fergusonite YNbO4, substitutional Ru impurity at the Nb site, substitution level 1/4
functional: HSE
computed energy separation between the highest filled and lowest empty states: 1.947 eV
total spin magnetic moment of the cell: 1 μ_B
maximum local spin moment: 0.677 μ_B

Ta2Te3 (P21/m), sheet, 1 layer
functional: r2SCAN+D3(BJ)
electron work function: 4.44 eV

SnCoGe (#216), (110) surface, t_film = 18.7 Å
functional: HSEsol
electron work function: 4.69 eV

W2CoPt4Cu (#47)
functional: optB88-vdW
near-Fermi-level density of states (DOS, window half-width ≈ 0.4 eV): 1.246 states/eV per atom
maximum local spin moment: 1.316 μ_B

Sc3ZnGa3Ge2 (#189), (10-10) surface, t_film = 5.9 Å
functional: LDA
remark: doubtful: it includes the strain energy of another functional's geometry
surface energy per unit area: 1.24 J/m2

HgBa2CuO4 (#123)
functional: MACE-MPA-0 (machine-learned potential)
average volume per atom: 19.0 Å3/atom

Co4MnAlGa2 (#123)
functional: HSEsol
magnetic moment per atom: 0.93 μB per atom

HfZrAu2Ge4 (#99)
functional: HSE
near-Fermi-level density of states (DOS, window half-width ≈ 0.4 eV): 0.348 states/eV per atom

ScNb2B4 (Immm), (100) surface, 7.8 Å film
functional: r²SCAN
surface energy per unit area: 3.40 J/m2

RbHS (#11), (010) surface, t_film = 5.0 Å
functional: PBEsol+D3(BJ)
ionization energy: 4.60 eV

SrPd2ZnAl (#119), (100) surface, t_film = 6.3 Å
functional: HSE
near-Fermi-level density of states (DOS, window half-width ≈ 0.2 eV): 0.450 states/eV per atom

GaO (#92), (001) surface, t_film = 11.2 Å
functional: r²SCAN
average nearest-neighbor distance ⟨dNN⟩: 1.834 Å
slab thickness d between the centres of the outermost atoms: 10.72 Å
shortest nearest-neighbor distance: 1.774 Å